At the r2SCAN on r2SCAN+rVV10 geometries level, a surface O atom (bonded to H and Si, and to Hf of the adsorbate; level with the adsorbate-free surface's top heavy atom) beside the adsorbed product of the step O-HfCl(OH)2* + H2O → O-Hf(OH)3* + HCl (earlier: HfCl4 binds at O-H and loses Cl as HCl, then H2O replaces the grafted group's Cl with OH, releasing HCl (twice)) on (101) face of alpha-cristobalite SiO$_2$ carrying 4.9 hydroxyls per square nanometre as single silanols (areal coverage of 0.61 per square nanometer) (remark: the product may have lower forms) shows an O Bader charge (ground state) of -1.45 e and an atoms-in-molecules (AIM) charge on O with the core vacancy present and its charge counted of -0.92 e.